Simulation summary

Crystal & Symmetry & Case & Method & Remark & ΔH$_f$ [eV per atom] \\
\hline
lithium bismuth oxide (Li$_3$BiO$_4$) & No. 217 & - & SCAN & doubtful: it includes the strain energy of another functional's geometry & -1.65 \\
barium ruthenium oxide (BaRuO$_4$) & No. 14 & - & DFT (PBEsol) & - & -1.65 \\
ZnAg$_2$SiS$_2$Te$_2$ & No. 42 & - & hybrid DFT (HSE06) & - & -0.37 \\
ytterbium palladium silicide (YbPd$_2$Si) & No. 62 & - & optPBE-vdW & doubtful: it includes the strain energy of another functional's geometry & -0.88 \\
Sb4SeTe5 & Imm2 & - & hybrid DFT (HSE06) & doubtful: it includes the strain energy of another functional's geometry & 0.07 \\
Sn3Se4 & R-3m & sheet, 1 layer & rVV10 & - & -0.33 \\
ordered Hf$_{0.5}$Zr$_{0.5}$MoSi & No. 31 & - & hybrid DFT (HSE06) & doubtful: it includes the strain energy of another functional's geometry & -0.79 \\
Pb4Si4Ge3C5 & Imm2 & - & DFT (r2SCAN) & - & 0.57 \\
barium calcium zinc phosphide (BaCaZnP$_2$) & No. 36 & - & hybrid DFT (HSE06) & - & -1.10 \\
strontium tin oxide (SrSn$_2$O$_3$) & No. 63 & - & hybrid DFT (HSE06) & - & -1.84 \\
dysprosium aluminum silicide (DyAl$_2$Si$_2$) & No. 164 & - & SevenNet-0 (machine-learned potential) & not the ground state & -0.40 \\
La-Ir-Pd compound La$_2$IrPd & No. 123 & - & PET-OMAD-S (machine-learned potential) & - & -0.76 \\